Computed values

Hg27OS26 in F-43m by HSEsol => theoretical density 7.80 g cm⁻³, energy above the lowest-energy combination of other phases 34 meV per atom
La3NiSi3 in Imm2 by DFT (r2SCAN) => theoretical density 5.63 g cm⁻³, energy above the lowest-energy combination of other phases 27 meV per atom, E_coh 5.12 eV atom⁻¹, N(EF) 0.63 per eV per atom
Ir3Al in Imm2 by DFT (r2SCAN) => theoretical density 17.88 g cm⁻³, energy above the lowest-energy combination of other phases 95 meV per atom, E_coh 6.66 eV atom⁻¹, N(EF) 0.67 per eV per atom
CdInSbTe in Pmn21 by DFT (r2SCAN) => theoretical density 5.61 g cm⁻³, energy above the lowest-energy combination of other phases 16 meV per atom, E_coh 2.46 eV atom⁻¹
WYB4 in #55, spin polarisation off by r²SCAN+rVV10 => theoretical density 8.29 g cm⁻³, E_coh 6.97 eV atom⁻¹
Ga3Ca3N5 in #2 by r²SCAN+rVV10 => theoretical density 4.42 g cm⁻³, energy above the lowest-energy combination of other phases 41 meV per atom, E_coh 4.51 eV atom⁻¹
CuRhLa in #62 by revTPSS => theoretical density 8.88 g cm⁻³, N(EF) 0.41 per eV per atom
PdBa2O4 in #139, spin polarisation off by DFT (r2SCAN) => theoretical density 6.78 g cm⁻³, E_coh 4.77 eV atom⁻¹, N(EF) 0.539 per eV per atom
ZnAu2Mg in #225, spin polarisation off by DFT (r2SCAN) => theoretical density 12.22 g cm⁻³, E_coh 2.93 eV atom⁻¹, N(EF) 0.238 per eV per atom
BeLaN in #63 by optB86b-vdW => theoretical density 5.54 g cm⁻³, energy above the lowest-energy combination of other phases -8 meV per atom, N(EF) 0.34 per eV per atom
Sb2S in #11 by r²SCAN+D4 => theoretical density 4.73 g cm⁻³, energy above the lowest-energy combination of other phases 122 meV per atom, N(EF) 0.02 per eV per atom
NbLaCaSrO6 in #7 by DFT (r2SCAN) => theoretical density 5.36 g cm⁻³, energy above the lowest-energy combination of other phases -10 meV per atom, E_coh 6.50 eV atom⁻¹
Nb3InO9 in #15 by r²SCAN+rVV10 => theoretical density 3.97 g cm⁻³, energy above the lowest-energy combination of other phases 208 meV per atom, E_coh 6.29 eV atom⁻¹
russellite WBi2O6 by DFT (r2SCAN) => theoretical density 9.28 g cm⁻³, energy above the lowest-energy combination of other phases -44 meV per atom, E_coh 5.13 eV atom⁻¹ [lab value: density = 9.5 g/cm³]
W18Se35S in #156 by r²SCAN+rVV10 => theoretical density 9.11 g cm⁻³, energy above the lowest-energy combination of other phases 0 meV per atom, E_coh 5.23 eV atom⁻¹
Ag15Mg in #123, spin polarisation off by DFT (r2SCAN) => theoretical density 9.83 g cm⁻³, E_coh 2.83 eV atom⁻¹, N(EF) 0.262 per eV per atom
Sr11Sb10 in #71 by DFT (r2SCAN) => theoretical density 4.98 g cm⁻³, energy above the lowest-energy combination of other phases 14 meV per atom, E_coh 3.34 eV atom⁻¹, N(EF) 0.09 per eV per atom
Sr2GeO4 in #14 by DFT (r2SCAN) => theoretical density 4.96 g cm⁻³, energy above the lowest-energy combination of other phases -51 meV per atom, E_coh 5.44 eV atom⁻¹
WTe3O12 in #2 by r²SCAN+rVV10 => theoretical density 6.81 g cm⁻³, energy above the lowest-energy combination of other phases 10 meV per atom, E_coh 4.46 eV atom⁻¹
SnW31 in #225 by DFT (r2SCAN) => theoretical density 18.86 g cm⁻³, energy above the lowest-energy combination of other phases 52 meV per atom, E_coh 7.77 eV atom⁻¹, N(EF) 0.34 per eV per atom
Mn8Fe24Si32C in R3, no spin by DFT (r2SCAN) => theoretical density 6.43 g cm⁻³, E_coh 4.74 eV atom⁻¹, N(EF) 0.542 per eV per atom
W2Ce2Si2C in #12 by DFT (r2SCAN) => theoretical density 9.09 g cm⁻³, energy above the lowest-energy combination of other phases -28 meV per atom, E_coh 6.34 eV atom⁻¹, N(EF) 0.65 per eV per atom
AlIn2Sb3 in #119 by r²SCAN+rVV10 => theoretical density 5.26 g cm⁻³, energy above the lowest-energy combination of other phases 8 meV per atom, E_coh 3.11 eV atom⁻¹
Nb3TiO6 in #148 by DFT (r2SCAN) => theoretical density 5.37 g cm⁻³, energy above the lowest-energy combination of other phases -53 meV per atom, E_coh 6.89 eV atom⁻¹
Heusler Mn2VAl in Fm-3m by DFT-PBEsol => theoretical density 6.59 g cm⁻³, energy above the lowest-energy combination of other phases -9 meV per atom, N(EF) 0.72 per eV per atom
MoZn7Hg24Se32 in #5 by r²SCAN+rVV10 => theoretical density 7.48 g cm⁻³, energy above the lowest-energy combination of other phases 68 meV per atom, E_coh 2.24 eV atom⁻¹, N(EF) 0.05 per eV per atom
SnCdK2O4 in #31 by r²SCAN+rVV10 => theoretical density 4.15 g cm⁻³, energy above the lowest-energy combination of other phases 116 meV per atom, E_coh 3.85 eV atom⁻¹
BiIn2Sb in #115 by r²SCAN+rVV10 => theoretical density 6.42 g cm⁻³, energy above the lowest-energy combination of other phases 4 meV per atom, E_coh 2.78 eV atom⁻¹, N(EF) 0.00 per eV per atom
GaCaH5 in #4 by DFT (r2SCAN) => theoretical density 2.06 g cm⁻³, energy above the lowest-energy combination of other phases 52 meV per atom, E_coh 2.62 eV atom⁻¹
Hf3CaN4 in #221 by DFT (r2SCAN) => theoretical density 10.93 g cm⁻³, energy above the lowest-energy combination of other phases 95 meV per atom, E_coh 6.82 eV atom⁻¹, N(EF) 0.18 per eV per atom
TaZrSi in #139 by DFT-PBEsol => theoretical density 9.38 g cm⁻³, energy above the lowest-energy combination of other phases 18 meV per atom, N(EF) 0.48 per eV per atom
Mg in #194, spin polarisation off by DFT (r2SCAN) => theoretical density 1.72 g cm⁻³, E_coh 1.63 eV atom⁻¹, N(EF) 0.414 per eV per atom [lab value: Mg (A3 (hcp), P63/mmc): cohesive energy = 146.4 kJ/mol (enthalpy of sublimation at 298 K); Mg (hcp, P63/mmc): density = 1.738 g/cm³ (293 K)]